Simulation summary

the reaction AlH2(hfac)* → AlH(hfac)* + H* on Ru(0001), hfac: hexafluoroacetylacetonate; RPBE//rev-vdW-DF2 (remark: this method puts whole depositions too far uphill); energy change of the surface reaction, each species adsorbed on its own: -0.21 eV
bare molybdenum(110), reaction Mo(C6H6)2 → C12H11Mo* + H* (by C-H scission) at a full inhibitor layer of (dimethylamino)trimethylsilane (bound by SiMe3(NMe2) → SiC5H14N* + ½ H2; 2.0 per nm²), lateral cell area: 1.54 nm²; optB88-vdW//r2SCAN+rVV10 (remark: not checked against measurements; a structure isn't fully relaxed; the inhibitors move aside, over an unknown barrier); reaction energy to the adsorbed products, relative to the separated reactants: -0.69 eV
non-crystalline SiO2 with 4.1 surface OH groups per square nanometer, reaction [C4H12NSi]* + Ru(C6H6)(chd) → [C4H12NSi]Ru(C6H6)* + chd (Ru(C6H6)(chd) = (benzene)(1,3-cyclohexadiene)ruthenium) at a full inhibitor layer of bis(dimethylamino)dimethylsilane (bound by SiMe2(NMe2)2 + H* → SiC4H12N* + C2H7N; 2.1 per nm²), less one molecule per cell,, lateral cell area: 1.45 nm²; rev-vdW-DF2//r2SCAN+rVV10 (remark: not checked against measurements; one patch of a glass that a learned potential made; the reference layer relaxed to a lower form; the slab has a lower form); net reaction energy with reactants and products at infinite separation: 2.23 eV
decomposition of chemisorbed or physisorbed CH3C(CH2)O to surface-bound CH3C(CH)O and H on N/Ti-terminated TiN(100); rev-vdW-DF2 (remark: not checked against measurements); energy change of the surface reaction, each species adsorbed on its own: 1.07 eV
the reaction SiCl2(CH3)2* → SiCl(CH3)2* + Cl* on W(110); RPBE//rev-vdW-DF2 (remark: not checked against measurements); energy change of the surface reaction, each species adsorbed on its own: -1.53 eV
bare copper(111), reaction pyrrole → NC4H4* + H* (by N-H scission), lateral cell area: 0.88 nm²; RPBE//r2SCAN+rVV10 (remark: not checked against measurements); annealed-surface reaction energy, separated reactants to adsorbed products: 1.00 eV
a-Si3N4 surface at coverages of 4.3 nm⁻² for NH2 and 4.3 nm⁻² for NH, etch step (*N)2SiF2 + HF(g) → (*N)SiF3 + *NH (HF breaking the Si-N back bond; once the site has reacted with 1 HF; the site also has a dative bond to *NH), at the Si that starts bonded to F at 1.64, F at 1.68, N at 1.86, N at 1.96 and N at 1.97 Å, whose 1.86 Å bond breaks, 1.16 nm² cell; rev-vdW-DF2//r2SCAN+rVV10 (remark: not checked against measurements; its edge-sharing tetrahedra may be unusually reactive; one patch of a glass that a learned potential made; one site of one small amorphous model; the surface is metastable, as it has a lower form); relative energy of the product (separated reactants = 0): -0.65 eV
CCHCHCHCCHCH2CO* + O* -> CCHCHCHCCCH2CO* + OH* on Rh (211); RPBE//rev-vdW-DF2 (remark: not checked against measurements); energy change of the surface reaction, each species adsorbed on its own: -0.15 eV
the reaction CHCHCHCHCCCHCH* → CHCHCCCHCH* + C2H2* on Si-terminated IrSi(011) (axes b < a < c); RPBE//rev-vdW-DF2 (remark: not checked against measurements); energy change of the surface reaction, each species adsorbed on its own: -0.16 eV
Ir(CH2CCH2)* → Ir* + CH2CCH2* on the Ir(111) surface; rev-vdW-DF2 (remark: this method puts whole depositions too far uphill); energy change of the surface reaction, each species adsorbed on its own: 0.14 eV
AlN(0001), with NH2 on three in four of the top Al atoms and NH3 on the rest, reaction N-H* + HfCp(OMe)3 → N-Hf(OMe)3* + CpH (HfCp(OMe)3 = (cyclopentadienyl)trimethoxohafnium), 1.00 nm² cell; ωB97M-V//r2SCAN+rVV10 (remark: not checked against measurements; the polar slab has an unscreened field); reaction energy to the adsorbed products, relative to the separated reactants: -1.14 eV; net reaction energy with reactants and products at infinite separation: -0.73 eV; reaction energy including product desorption, relative to the separated reactants, with the surface annealed: -0.91 eV; ΔE_des (gaseous product): 0.41 eV
the reaction SiH3CH3* → SiH2CH3* + H* on Ni-terminated δ-Ni2Si(100) (axes b < a < c); optB88-vdW//rev-vdW-DF2 (remark: not checked against measurements); energy change of the surface reaction, each species adsorbed on its own: -0.32 eV
otherwise clean 1 ML Ge/Si(001)-(2×1), reaction GeH2* → Ge* + H2(g) (elimination from an adsorbed fragment; the group's H leaves with one of its own H atoms) bridging neighbouring atoms of two dimers in one row (Ge and Ge), 2.36 nm² slab cell; rev-vdW-DF2//r2SCAN+rVV10 (remark: not checked against measurements; other bonds change too; the surface rearranged as it relaxed); energy change of reaction, final state = separated products: 0.00 eV; ΔE_r to the adsorbed product state, prior to desorption: -0.02 eV; desorption energy of the volatile product: 0.02 eV
reaction HCl* + O* → OH* + Cl* on Si-terminated hexagonal MoSi2(10-11); optB88-vdW//rev-vdW-DF2 (remark: not checked against measurements); energy change of the surface reaction, each species adsorbed on its own: -1.19 eV
hydroxylated monoclinic ZrO2(-111), with 4.5 bridging OH per nm², reaction O-H* + MoO2Cl2 → O-MoO2Cl* + HCl at a full inhibitor layer of bis(dimethylamino)dimethylsilane (bound by SiMe2(NMe2)2 + H* → SiC4H12N* + C2H7N; 2.3 per nm²), less one molecule per cell,, 1.33 nm² cell; HSE06-D3(BJ)//r2SCAN+rVV10 (remark: not checked against measurements); reaction energy to the adsorbed products, relative to the separated reactants: -2.70 eV; net reaction energy with reactants and products at infinite separation: -2.27 eV
the reaction CH3NCH* → CH2NCH* + H* on Hf/N-terminated HfN(100); RPBE//rev-vdW-DF2 (remark: not checked against measurements; the program warned about an electronic state); energy change of the surface reaction, each species adsorbed on its own: 0.64 eV
elementary step CH3CH(CH)NC(CH3)NCH(CH3)CH3* → CH3CH(CH3)NC(CH3)N* + CH3CHCH* on CoAl(110) with mixed Al/Co termination; rev-vdW-DF2 (remark: not checked against measurements; the program warned about an electronic state); energy change of the surface reaction, each species adsorbed on its own: -0.60 eV
amorphous SiCN:H dielectric whose H atomic fraction is 39% (represented by Si36N22C28H54), reaction Si-CH3 + H2 → Si-H + CH4 of one molecule with one Si-CH3 bond, a single typical 1.87 Å bond between the attacked Si (bound to 2 N, 2 C) and the leaving C (bound to 3 H, 1 Si, angles to the bond 107°, 111°, 115°); r2SCAN on r2SCAN+rVV10 geometries (remark: the same calculation in r2SCAN+rVV10 missed its lab check on reaction energies; the glass is a bond-switching model); energy of reaction (referenced to the free gas and pristine glass, with the byproduct desorbed to the gas phase, negative when favorable): -0.38 eV